When Mo3Co3C (Fd-3m) is calculated with r²SCAN, the DOS at the Fermi level is 0.91 per eV per atom.

When Ca$_5$Pt$_3$ (P6$_3$/mcm, No. 193) is calculated with r²SCAN, the volume per atom is 24.9 Å3/atom.

When CaGd$_4$ON$_4$ (I4/m, No. 87) is calculated with r²SCAN, the local magnetic moment on Gd is 6.91 μB and the local magnetic moment on N is -0.11 μB.

When LiSc$_2$Mg$_5$ (I4/mmm, No. 139) is calculated with r²SCAN, the imaginary part of the dielectric constant due to interband transitions at 0.5 eV is 37, the imaginary part of the dielectric constant due to interband transitions at 0.75 eV is 32, the imaginary part of the dielectric constant due to interband transitions at 1 eV is 35, the imaginary part of the dielectric constant due to interband transitions at 1.25 eV is 21, the imaginary part of the dielectric constant due to interband transitions at 1.5 eV is 17 and the imaginary part of the dielectric constant due to interband transitions at 2 eV is 16.

We ran r²SCAN on Sc$_4$Pt$_2$CuAu (R$\bar{3}$m, No. 166) and found that its N_3d(E$_F$) of Sc in states/(eV·Sc atom) is 0.68, its N_5d(E$_F$) of Pt in states/(eV·Pt atom) is 0.22, its N_3d(E$_F$) of Cu in states/(eV·Cu atom) is 0.11 and its N_5d(E$_F$) of Au in states/(eV·Au atom) is 0.13.

We ran r²SCAN on CuNi$_3$Sn$_2$S$_8$ (Imm2, No. 44) and found that its DOS at the Fermi level is 0.42 per eV per atom.

When ScPd4Pt (Cmmm) is calculated with r²SCAN, the DOS at the Fermi level is 0.89 per eV per atom.

When C$_{12}$H$_{18}$N$_4$ (P2$_1$/c, No. 14) is calculated with r²SCAN+rVV10, the effective electron mass at 2° to the a direction is 2.9 mₑ and the electron effective mass m$_e$* along the b direction is 4.7 mₑ.

When Sr$_2$Au$_7$Sb (P$\bar{4}$m2, No. 115) is calculated with r²SCAN, the DOS at the Fermi level is 0.28 per eV per atom.

When Sn-119 Moessbauer spectrometry of La$_2$IrSn$_4$ (Amm2, No. 38) is calculated with r²SCAN, the average isomer shift relative to CaSnO$_3$ or SnO$_2$ is 1.99 mm/s.

We ran r²SCAN+rVV10 shifted to the HSE06 gap on KPI$_4$ (C2, No. 5) and found that its n$_b$(589 nm) is 2.23, its RI at 589 nm (vibration direction 28° from a) is 2.46 and its n(589 nm) at 41° from c is 3.14.

We ran r²SCAN on MgScVS4 (Imma) and found that its shear elastic modulus is 28.6 GPa, its Young's modulus E is 76.6 GPa, its Poisson's coefficient ν is 0.34, its volumetric mass density is 2.88 g/cc, its hydrostatic bulk modulus is 78.8 GPa and its A^U is 0.83.